{"compound": "Si40O40N18C10H14 model of amorphous SiOCN with 11 at.% hydrogen", "system": "reaction Si-N + H2 → Si-H + H-N of one molecule with one Si-N bond, one representative bond, r = 1.73 Å, attacked atom Si (neighbors O ×2, N ×1, C ×1), leaving atom N (neighbors Si ×3, angles to the bond 116°/118°)", "method": "r²SCAN on r²SCAN+rVV10 geometries", "remark": "barely checked against measurements; the glass is a bond-switching model; probably about 0.2 eV too low, to judge by coupled cluster on molecules; the attacked bond doesn't fully break", "transition-state energy (relative to the free gas and the empty glass) [eV]": 2.74, "activation barrier (from the molecule's lowest state beside the bond) [eV]": 2.79}
{"compound": "AlMe3 adsorbed on bare TiN(111), ending in Ti", "system": "adsorbed as the whole molecule, 1.08 per square nanometre", "method": "rev-vdW-DF2", "remark": "the same calculation in r2SCAN+rVV10 missed its lab check; may include a change of the slab's magnetic state; counts from the monomer, though the vapour can be largely dimers; at best metastable, as a reacted form is lower in r2SCAN+rVV10", "adsorption energy (negative if bound) [eV]": -2.98}
{"compound": "vapor-phase elimination of atomic Cl from CoCl2(OH) to give CoCl(OH)", "method": "CCSD(T)//ωB97X-D3(BJ)", "remark": "not checked against measurements", "bond dissociation energy at 0 K [eV]": 2.05}
{"compound": "single gas-phase pair of neutral Be and Ni atoms", "system": "lowest-energy electronic state found", "method": "scalar-relativistic r²SCAN", "highest occupied orbital energy (0.8 Å apart) [eV]": -4.09, "highest occupied orbital energy (0.9 Å apart) [eV]": -4.56, "highest occupied orbital energy (1 Å apart) [eV]": -5.05, "highest occupied orbital energy (1.1 Å apart) [eV]": -5.22, "highest occupied orbital energy (1.2 Å apart) [eV]": -4.75, "highest occupied orbital energy (1.3 Å apart) [eV]": -4.39}
{"compound": "clean Si(001)-(2×1) surface", "system": "reaction BH3(g) → BH2* + H* (dissociative adsorption; BH2 goes to the Ge atom and H to the Si atom) at the two atoms of one dimer (bare Si and bare Ge), 2.36 nm² slab cell", "method": "r²SCAN+rVV10", "remark": "not checked against measurements", "adsorption energy before reaction (negative if bound) [eV]": -1.85}
{"compound": "amorphous In-Ga-Zn-O (In:Ga:Zn = 2:2:1)", "system": "O atom (bonded to 2 In, 1 Ga and 1 Zn; 3.92 Å from the defect) at interstitial H (charge -1; as a hydroxyl; nearest metals In at 2.6 Å, In at 2.6 Å, In at 2.8 Å, Zn at 3.1 Å and In at 3.2 Å)", "method": "r2SCAN", "remark": "such values missed their lab check; a learned potential made the glass; metals trap two of the electrons, and in HSE06 such forms are almost never as stable as charge +1; includes a lasting rearrangement of the glass; the sign means little, as η is near 1", "quadrupole coupling C_Q of ¹⁷O [MHz]": 3.09, "field-gradient asymmetry η": 0.93}
{"compound": "In_1 on Ta(110)", "system": "not reacted with the substrate", "method": "RPBE", "remark": "the same calculation in r2SCAN+rVV10 missed its lab check", "binding energy against the free atom (positive if bound) [eV]": 2.41}
{"compound": "polar Pca2₁ ZrO2 with cation-site fractions of 6.25% La and 6.25% Nb", "system": "(001) layer strained biaxially by 0%, random alloy modelled by a single Zr28La2Nb2O64 SQS, no domain walls, long axis as 1 and polarization direction as 3, fluorite taken as the nonpolar reference", "method": "PBEsol", "remark": "not checked against measurements", "piezoelectric constant d33,f of a clamped film (along its normal) [pm/V]": -5.37}
{"compound": "C", "space_group": "Fd-3m, No. 227", "system": "substitutional chlorine impurity (Cl(C)), 1 × 10²⁰ cm⁻³ defects in the +2 charge state, 1 unpaired electron each, excluding scattering by free carriers", "method": "PBEsol (partly with r²SCAN force constants) + T-matrix and Boltzmann transport", "remark": "the same calculation in r2SCAN missed its lab check on dopants that give free carriers; leaves out scattering by the defect's spin or reorientation; from a small supercell, whose images affect the defect strongly; the force constants are rough", "mean phonon-defect scattering rate (4 THz) [ns⁻¹]": 38, "mean phonon-defect scattering rate (6 THz) [ns⁻¹]": 110, "mean phonon-defect scattering rate (8 THz) [ns⁻¹]": 47, "mean phonon-defect scattering rate (12 THz) [ns⁻¹]": 310, "mean phonon-defect scattering rate (16 THz) [ns⁻¹]": 200, "mean phonon-defect scattering rate (24 THz) [ns⁻¹]": 140}
{"compound": "an O vacancy near the interface of amorphous HfO2 on amorphous InGa3Zn2O8", "system": "0.7 Å into the amorphous InGa3Zn2O8 from interface 1, total charge 0, reaction: the O vacancy + H2 → 2 H on its cations", "method": "r²SCAN + transition-state theory with a kT/h prefactor", "remark": "one path at one site in one model; an end point may not be fully relaxed; more than one step, with one saddle converged; the products have a lower arrangement; not checked against measurements", "log10 of the zero-point-corrected reverse rate per second (at 125 °C)": 9.1, "log10 of the zero-point-corrected reverse rate per second (at 400 °C)": 10.9}
{"compound": "amorphous In-Ga-Zn oxide (In:Ga:Zn = 3:1:1)", "system": "O atom (bonded to 4 In; 3.67 Å from the defect) at an O vacancy (charge 0; the missing O was bonded to 1 In and 2 Ga; nearest metals Ga at 1.6 Å, In at 1.7 Å, Ga at 2.4 Å, Zn at 2.6 Å and In at 3.4 Å)", "method": "r2SCAN", "remark": "not checked against measurements; a learned potential made the glass; with the core hole its sign may differ", "initial-state O 1s binding-energy shift (relative to its element's mean in the defect-free film) [eV]": -0.01, "initial-state O 1s binding-energy shift (relative to the same atom without the defect) [eV]": -0.17}
{"compound": "W", "space_group": "Im-3m, No. 229", "system": "off-center O on W's site", "method": "PBEsol", "remark": "not checked against measurements", "formation energy relative to that of O's most stable site [eV]": 0.28}
{"compound": "clean In2O3(111) surface of the bixbyite phase", "system": "ligand transfer O* + BF3 → O-BF2* + F*, which hands F to a top In atom (originally bonded to 5 O), lateral cell area of 1.78 nm²", "method": "RPBE//r²SCAN+rVV10", "remark": "not checked against measurements; the ligand ends on another atom", "activation barrier (from the adsorbed state) [eV]": 0.23, "transition-state energy (relative to the separated reactants) [eV]": -0.60, "reverse barrier [eV]": 0.28}
{"compound": "a-InGaZnO4 obtained at a quenching rate of 270 K ps⁻¹", "system": "interstitial H (charge 0; as H on metal; nearest metals Zn at 1.8 Å, Ga at 2.3 Å, Zn at 2.4 Å, Ga at 2.5 Å and Ga at 3.3 Å)", "method": "LAK on r²SCAN geometries", "remark": "not checked against measurements; a learned potential made the glass; the structure isn't a minimum in HSE06; this form is never the stable one in HSE06", "standard deviation of the whole ESR pattern from In, Ga and H hyperfine splittings [mT]": 18.5, "standard deviation of the whole ESR pattern from In, Ga and H hyperfine splittings (without the nucleus that adds most) [mT]": 4.1, "participation ratio of the spin (as a share of a cell of about 170 atoms)": 0.033}
{"compound": "gas-phase dissociation PdCp → Pd + Cp", "method": "B2GP-PLYP-D3(BJ)//ωB97X-D3(BJ)", "remark": "not checked against measurements; a structure keeps a stray imaginary mode", "bond dissociation energy at 0 K [eV]": 1.89}
{"compound": "adsorbate-free (111) surface of CoSi2 with Si/Co/Si as its top three atomic layers", "system": "O atom (bonded to N, and to Si of the surface) of intact adsorbed Co(CO)3(NO), adsorbate coverage of 0.91 per nm²", "method": "r²SCAN on r²SCAN+rVV10 geometries", "remark": "at best metastable, as a reacted form is lower", "Bader charge of O (ground state) [e]": -0.91, "Bader charge of O (with the core hole, counting its charge) [e]": -0.60, "adsorbate's gain of Bader electrons with the core hole (which overstates the charge transfer)": 0.66}
{"compound": "one Br-for-Si substitution 0.4 Å deep in NbSi2(10-12) with Si termination", "system": "Br moves off-site on relaxation", "method": "RPBE on rescaled rev-vdW-DF2 geometries", "remark": "the same calculation in rev-vdW-DF2 missed its lab check on pure metals", "substitution energy (Br taken from gaseous HBr minus ½ H2, Si returned to solid Si) [eV]": -0.76, "segregation energy (from the like site 4.1 Å deep, negative if this site is favored) [eV]": -4.25}
{"compound": "Si-I", "system": "substitutional cadmium impurity (Cd(Si)), ground-state configuration in each charge state", "method": "DD-r²SCAN", "remark": "the spin is unsure", "transition level above valence band (+1/0) [eV]": 0.20, "pressure coefficient of the transition level's height above the valence band (+1/0) [meV/GPa]": -5, "pressure coefficient of the transition level's depth below the conduction band (+1/0) [meV/GPa]": -12}
{"compound": "restructured a-Si3N4 with NH2 and NH groups after substituting Br for 0.9 NH2 groups per nm²", "system": "reaction NH2(surface) + HBr(g) → Br(surface) + NH3(g), lateral cell area of 1.16 nm²", "method": "HSE06//r²SCAN+rVV10", "remark": "not checked against measurements; its edge-sharing tetrahedra may be unusually reactive; one patch of a glass that a learned potential made", "mean reaction energy (from zero up to this coverage) [eV]": -0.47}
{"compound": "α-Al2O3", "space_group": "R-3c, No. 167", "system": "phosphorus dopant on an oxygen site (P(O)), charge 0, spin 1/2, about C2 symmetry, nucleus: O with 4 Al at 1.81 to 2.12 Å, 2.79 Å from the atom with the most spin, mean of 2 alike", "method": "HSE06", "net p spin on the atom (in its PAW sphere) [electrons]": 0.007}
{"compound": "amorphous In-Ga-Zn-O (In:Ga:Zn = 4:2:3)", "system": "O atom (bonded to 1 In and 2 Ga; 3.31 Å from the defect) at interstitial H (charge -1; as H on metal; nearest metals In at 1.9 Å, In at 1.9 Å, Ga at 2.8 Å, Ga at 2.9 Å and In at 3.2 Å)", "method": "LAK on r²SCAN geometries", "remark": "such values missed their lab check; a learned potential made the glass; usually not the lowest form at this charge", "quadrupole coupling C_Q of ¹⁷O [MHz]": 4.01}
{"compound": "Rh(CH2CHCH2)3 adsorbed on Rh(111) precovered with 3.2 CH2CHCH2 per nm²", "system": "1.57 nm² cell", "method": "rev-vdW-DF2", "remark": "this method missed its lab check on clean surfaces", "adsorption energy (negative if bound) [eV]": -0.44}
{"compound": "Ge(100)-(2×1) with 0.5 ML OH and 0.5 ML H (one of each on every dimer, OH all on one side of the row)", "system": "band of the Hf-N stretch of N bonded to two C and Hf (mixed with the skeletal bend at CH2 bonded to C and N; the 3rd highest in wavenumber of 3 such; one mode per cell) at the reacting site after the step O-H* + Hf(NEtMe)4 → O-Hf(NEtMe)3* + HNEtMe, lateral cell size 1.3 nm²", "method": "PBEsol", "remark": "not checked against measurements; the product may have lower forms; rough, from few k-points", "infrared intensity (per cell, summed over both in-plane directions) [km/mol]": 48}
{"compound": "one P-for-Al substitution 5.4 Å deep in Al3Ti(110) with Al termination", "method": "rev-vdW-DF2", "remark": "this method missed its lab check on pure metals", "substitution energy (P taken from gaseous PH3 minus 3/2 H2, Al returned to solid Al) [eV]": -0.68}